Calculated properties

Q: What does HSE03 give for the (0 1 0) facet of Rb2Pd3S4 [Fddd] (10.7 Å film)?
A: The work function is 4.3 eV.